According to the study of adsorption in HSE06+D4 (starting from r2SCAN's structures), the Nb2Ti2C3N(01-18) surface (R-3m, #166) has an E_ads(Cl) from HSE06+D4 of -1.31 eV.
According to r2SCAN+rVV10, BiZnSb (C2/m, #12) has a mass density of 7.43 g cm⁻³, a decomposition energy (negative if stable) of 212 meV/atom, a crystal binding energy relative to isolated atoms of 2.17 eV atom⁻¹ and a DOS at the Fermi level of 0.15 per eV per atom.
At the DFT (r2SCAN) level, ZrLi2O3 (C2/m, #12) shows a mass density of 4.12 g cm⁻³, a decomposition energy (negative if stable) of 34 meV/atom and a crystal binding energy relative to isolated atoms of 5.82 eV atom⁻¹. When ZrLi2O3 (C2/c) is measured, the density is 4.15 g/cm³.
According to DFT (r2SCAN), K3O(NO2) (I4cm) has a compression modulus of 25 GPa.
At the DFT (r2SCAN) level, FeSmSi (P4/nmm, #129) shows a rigidity modulus of 44 GPa and a modulus of elasticity of 112 GPa.
At the DFT (r2SCAN) level, Rh2Ac3 (R-3, #148) shows a rigidity modulus of 16 GPa and a modulus of elasticity of 44 GPa.
According to r2SCAN+rVV10, Ho5Sb4Se (I4/m) has an E_f of -1.52 eV atom⁻¹.
At the DFT (r2SCAN) level, the neutral point defect V_O in Ti3Zr5Pb8O24 (Pm, #6) (in the oxygen-rich limit) shows a defect formation enthalpy ΔHf of 4.72 eV.
At the r2SCAN+rVV10 level, PdK2As2 (Cmcm, #63) shows a compression modulus of 26 GPa.
According to PBE0, Hf12Sn3TcO32 (C2) has a mass density of 8.88 g cm⁻³ and a decomposition energy (negative if stable) of 36 meV/atom.
According to r2SCAN+rVV10, MgAg2Br4 (I-42m, #121) has a net magnetization of 0.00 μ_B/atom.
According to G0W0 with the Bethe-Salpeter equation (from r2SCAN), BiLaCaSrO6 (Pc, #7) has a lowest direct exciton energy (G0W0+BSE) of 3.88 eV and a computed Eb of the optical-gap exciton of 0.96 eV.